DFT-r2SCAN run on non-crystalline In–Ga–Zn oxide with [In]:[Ga]:[Zn] = 1:4:1, O atom (bonded to 3 Ga; 3.06 Å from the defect) at interstitial H (charge -1; as a hydroxyl; nearest metals Ga at 2.4 Å, Ga at 2.4 Å, Ga at 2.5 Å, In at 2.6 Å and Ga at 2.8 Å) (remark: such values missed their lab check; a learned potential made the glass; metals trap two of the electrons, and in HSE06 such forms are almost never as stable as charge +1; includes a lasting rearrangement of the glass) finished: ¹⁷O quadrupole coupling constant (C_Q) = 6.16 MHz, quadrupolar asymmetry parameter ηQ = 0.45
DFT-r2SCAN run on non-crystalline In–Ga–Zn oxide with [In]:[Ga]:[Zn] = 2:1:2, O atom (bonded to 1 In, 1 Ga and 1 Zn; 3.67 Å from the defect) at interstitial H (charge +1; as a hydroxyl; nearest metals In at 2.6 Å, Zn at 2.7 Å, In at 2.7 Å, Ga at 2.7 Å and In at 3.0 Å) (remark: such values missed their lab check; a learned potential made the glass) finished: ¹⁷O quadrupole coupling constant (C_Q) = 5.50 MHz, quadrupolar asymmetry parameter ηQ = 0.80
LAK on r2SCAN geometries run on non-crystalline In–Ga–Zn oxide with [In]:[Ga]:[Zn] = 1:3:6, O atom (bonded to 1 In, 1 Ga and 1 Zn at 1.85 to 2.01 Å), pristine, quenched model 7 (remark: such values missed their lab check; a learned potential made the glass) finished: ¹⁷O quadrupole coupling constant (C_Q) = 4.66 MHz
DFT-r2SCAN run on non-crystalline In–Ga–Zn oxide with [In]:[Ga]:[Zn] = 2:1:3, O atom (bonded to 1 In, 1 Ga and 2 Zn; 2.88 Å from the defect) at interstitial H (charge -1; as a hydroxyl; nearest metals Zn at 2.3 Å, Zn at 2.4 Å, Zn at 2.5 Å, Zn at 2.6 Å and In at 2.8 Å) (remark: such values missed their lab check; a learned potential made the glass; metals trap two of the electrons, and in HSE06 such forms are almost never as stable as charge +1; includes a lasting rearrangement of the glass) finished: ¹⁷O quadrupole coupling constant (C_Q) = 3.18 MHz, quadrupolar asymmetry parameter ηQ = 0.64